Simulation summary

Compound & Symmetry & System & Functional & Remark & Result \\
\hline
extra Sb atom in organosilicate glass (SiCOH), CH2 bridge fraction 25% & - & charge +3, mean over cells' lowest sites & DFT (r2SCAN) & this method missed its lab check; the glass is a bond-switching model & nearest-neighbor distance of Sb 2.12 angstrom \\
cubic W (wolfram) & #229 & Sb_W at the 1/2⟨111⟩ edge dislocation, Burgers vector 1/2⟨111⟩, line along ⟨112⟩, glide plane (110), one defect per 7.7 Å of line & DFT (PBEsol) & - & Sb nearest-neighbour distance at the dislocation core 2.74 angstrom; Löwdin atomic charge of Sb at the dislocation core 0.04 e; lowest-energy site to core center distance 1.8 angstrom; excess Voronoi volume of the lowest-energy site, evaluated in the undecorated dislocation core 16.7 % \\
cubic Ge (germanium) & #227 & antimony replacing germanium at the Shockley partial of 30° character, Burgers vector 1/6⟨112⟩, line along ⟨110⟩, glide plane (111), core structure: glide set, with its core atoms paired along the line, one defect per 16.1 Å of line & DFT (r2SCAN) & - & nearest-neighbor distance of Sb in bulk, q = +1 2.63 angstrom; Lowdin charge of Sb, bulk defect in charge state +1 0.37 e \\
cubic Si (elemental silicon) & #227 & antimony replacing silicon at the Shockley partial of 90° character, Burgers vector 1/6⟨112⟩, line along ⟨110⟩, glide plane (111), core structure: glide set, with the single-period reconstruction, one defect per 15.4 Å of line & DFT (r2SCAN) & - & shortest interatomic distance to Sb at the core in charge state +1 2.57 angstrom; net atomic charge of Sb at the dislocation core from Löwdin population analysis, charge state +1 0.31 e; separation between the most favourable binding site and the centre of the dislocation core in charge state +1 3.5 angstrom; Voronoi excess volume, before segregation, of its most favourable core site at charge +1 6.3 % \\